{"compound": "cubic Rb3CrH6 (110) surface", "space_group": "Fm-3m", "system": "film 9.3 angstroms in thickness", "method": "DFT (PBEsol)", "net magnetic moment μ [μB per atom]": 0.30}
{"compound": "tetragonal MnAg3Se4", "space_group": "I-42m", "method": "r2SCAN meta-GGA", "net magnetic moment μ [μB per atom]": 0.26}